DFT results

According to PBE, monoclinic Bi2 Ni1 in C2/m, #12 ((001) in-plane biaxial strain of -1.6%) has a maximum first-shell Ni–neighbour separation r_max of 2.960 Å and a (001) out-of-plane strain of 1.390 %.

At the PBEsol level, orthorhombic Fe5 Ni1 in Cmmm, #65 (+1% uniaxial strain parallel to [100]) shows a maximum first-shell Ni–neighbour separation r_max of 2.414 Å and an average lateral strain of -0.421 %.

At the r2SCAN level, CoPtNi2Si4 in Pm (-2% uniaxial strain along [001]) shows a maximum first-shell Ni–neighbour separation r_max of 2.750 Å and an average lateral strain of 0.639 %.

According to PBEsol, TiPtNi2Si4 in Pm (-0.75% uniaxial strain along [001]) has a maximum first-shell Ni–neighbour separation r_max of 2.455 Å and an average lateral strain of 0.359 %.

At the PBEsol level, monoclinic Ge1 Ni1 Pd1 Si1 in Pm, #6 ((100) in-plane biaxial strain of +1%) shows a maximum first-shell Ni–neighbour separation r_max of 2.858 Å and a (100) out-of-plane strain of -0.900 %.

At the PBEsol level, orthorhombic Ni1 Pt1 Si2 Ti2 in Pmn21, #31 ((010) in-plane biaxial strain of +1.5%) shows a maximum first-shell Ni–neighbour separation r_max of 2.889 Å and a (010) out-of-plane strain of -1.270 %.

At the PBEsol level, Pt2Mo-type VNi2 shows a maximum first-shell Ni–neighbour separation r_max of 2.518 Å.

According to PBEsol, orthorhombic Fe3 Ni8 Pt1 in Pmmm, #47 ((100) in-plane biaxial strain of -1.5%) has a maximum first-shell Ni–neighbour separation r_max of 2.583 Å and a (100) out-of-plane strain of 1.717 %.

At the PBE level, orthorhombic Co1 Fe1 Ni1 Pt1 in Pmmm, #47 ((001) in-plane biaxial strain of -0.75%) shows a maximum first-shell Ni–neighbour separation r_max of 2.615 Å and a (001) out-of-plane strain of 0.700 %.

According to PBEsol, orthorhombic Fe2 Mn1 Ni9 in Cmmm, #65 ((100) in-plane biaxial strain of +3%) has a maximum first-shell Ni–neighbour separation r_max of 2.592 Å and a (100) out-of-plane strain of -1.737 %.

According to PBE, orthorhombic Al3 Ni3 Y1 Zr2 in Imm2, #44 has a maximum first-shell Ni–neighbour separation r_max of 2.779 Å.

At the PBEsol level, Fe2CoPdNi4 in Pmmm (-2.25% uniaxial strain along [010]) shows a maximum first-shell Ni–neighbour separation r_max of 2.552 Å and an average lateral strain of 0.818 %.